We ran r²SCAN on an Au1 In1 Ni2(10-10) slab in No. 183 (slab thickness = 14.6 Å) and found that its surface energy per unit area is 1.27 J m-2. When the (100) surface of TiCo5 in Cmmm (7.0 Å film) is calculated with BEEF-vdW (remark: doubtful: it includes the strain energy of another functional's geometry), the surface energy per unit area is 2.52 J m-2.